Simulation summary

When orthorhombic lithium thiogallate is calculated with r2SCAN+rVV10, the net magnetic moment μ is 0.0 μB/atom. We ran r2SCAN+rVV10 on Y2Si3O3N4 in P-421m and found that its net magnetic moment μ is 0.0 μB/atom.